PET-OMAD-S (machine-learned potential) predicts that Sn2PbSi (R3m) has a volume per atom of 32.2 Å3/atom.

optB86b-vdW predicts that YScIn2N4 (Pmm2) (-0.8% [100] uniaxial strain) has a volume per atom of 12.8 Å3/atom.

PBE+U gives K2Mn3PdO6 (R-3m) a largest atomic spin magnetic moment of 3.680 Bohr magnetons.

DFT-LDA predicts that CdZnGa4O8 (F-43m) (remark: doubtful: it includes the strain energy of another functional's geometry) has a ΔE_f of -2.02 eV atom⁻¹.

GGA-PBE gives SnGe2SiO8 (Cmm2) an average electron effective mass of 0.23 m_e.

HSE06@PBE gives B3Sb2As (Imm2) a theoretical E_gap of 1.25 eV.

MACE-MPA-0 (machine-learned potential) predicts that SrFe2ZrO6 (P4/mmm) has a volume per atom of 11.6 Å3/atom.

PET-MAD-S 1.6 (machine-learned potential) predicts that BaMgF2I2 (Cm) has a modulus of rigidity (Hill average) of 10.95 GPa, an E_Hill of 29.12 GPa, a ν (Hill average) of 0.329, a longitudinal wave velocity of the polycrystalline aggregate of 3.073 km s⁻¹, a polycrystalline transverse sound velocity of 1.551 km s⁻¹ and an elastic Debye temperature θ_D of 171.4 K.

MEAM (force field) predicts that rocksalt niobium carbide (Fm-3m) ((111) plane strained biaxially by -4.5%, remaining dimensions unchanged) (remark: without LO-TO splitting) has a highest optical phonon frequency at Γ of 551 1/cm. Experimentally, unstrained NbC (Fm-3m) has a zone-centre TO phonon of 17 THz, or 567 cm⁻¹ (zone-centre optical mode, TO and LO not distinguished).

GGA-PBE predicts that a 2D slab of tungsten disulfide (using the WSe2 cell parameters) has a wavenumber of the lowest-lying optical phonon at the Brillouin zone centre (negative if imaginary) of 273.0 1/cm.

r²SCAN predicts that Mg3SnSe2Te2 (Pmmm) (+0.75% [001] uniaxial strain) has a maximum first-shell Mg–neighbour separation r_max of 2.993 Å and a mean strain normal to the load axis of -0.184 %.

GGA-PBE predicts that BaSrIrO4 (I4mm) (-3% uniaxial strain along [100]) has a cell length c of 13.25 Å, a mass per unit volume of 7.610 g cm⁻³, a mean nearest-neighbor separation of 2.184 Å, a shortest center-to-vertex distance in the Ba coordination polyhedron of 2.582 Å, a maximum first-shell Ba–neighbour separation r_max of 2.958 Å and a mean strain normal to the load axis of 1.311 %.

MS2 predicts that Si2CO6 (C2) has a theoretical minimum direct band gap of 6.918 eV.

GGA-PBEsol gives LiIrAl2 (Fm-3m) (using the LiIrGa2 cell parameters) an elastic Debye temperature θ_D of 405.4 K.

GGA-PBE predicts that alpha-TeO2 (P41212) (-1.2% uniaxial strain along [110]) has an average electron effective mass of 0.75 m_e.

HSE06@PBE predicts that aluminum antimonide (F-43m) has a theoretical E_gap of 1.78 eV. When it is measured, the band gap is 1.6 eV (zincblende, 0 K).

DFT-LDA gives Sc4TiN4P (Cm) (-1.5% biaxial strain parallel to (100)) a theoretical E_gap of 0.00 eV.

GGA-PBEsol predicts that NiSn (Pnma) has a cell length a of 5.898 Å, a b lattice parameter of 3.795 Å, a cell length c of 5.786 Å, a mass per unit volume of 9.100 g cm⁻³, a mean nearest-neighbor separation of 2.523 Å and a shortest center-to-vertex distance in the Sn coordination polyhedron of 2.523 Å.

GGA-PBEsol predicts that PbSi3C2Ge2 (P3m1) has a volume per atom of 16.0 Å3/atom.

DFT-LDA predicts that MgZnO2 (P3m1) ((0001) plane strained biaxially by +3%, remaining dimensions unchanged) (remark: doubtful) has a hole effective mass m_h* harmonically averaged over directions of 0.705 m_e.

TPSS gives Bi2FeAlO6 (C2/m) (remark: doubtful) a net magnetic moment μ of 0.24 μB/atom.

GGA-PBEsol predicts that YSc2InN4 (R3m) (-2.4% biaxial strain parallel to (0001)) has a cell length a of 3.203 Å, a cell length c of 32.05 Å, a mass per unit volume of 6.116 g cm⁻³, a mean nearest-neighbor separation of 2.260 Å, a shortest center-to-vertex distance in the In coordination polyhedron of 2.288 Å and a maximum first-shell In–neighbour separation r_max of 2.313 Å.

GGA-PBE gives Sn2TiTaO6 (P4/mmm) a theoretical E_gap of 0.00 eV.

PBE+D3(BJ) gives Mo2Se3Te (P3m1) (+1.5% strain along the [0001] axis, no transverse cell relaxation) a mean nearest-neighbor separation of 2.564 Å, a shortest center-to-vertex distance in the Te coordination polyhedron of 2.706 Å and a maximum first-shell Te–neighbour separation r_max of 2.706 Å.